Simulation summary

| Formula | Symmetry | Method | Unscreened intraband plasma energy [eV] | Minimum unscreened plasma energy over polarizations [eV] | Lowest plasmon frequency [eV] | Localised surface plasmon Q factor (−ε1/ε2) for 633 nm light | Absorptance averaged over the solar spectrum in the opaque limit [%] | Light transmittance τv of a 10 nm layer [%] |
|---|---|---|---|---|---|---|---|---|
| La3Pd4Al4 | Immm | DFT-r2SCAN | 3.54 | 3.29 | 12.98 | 0.16 | 42 | 26 |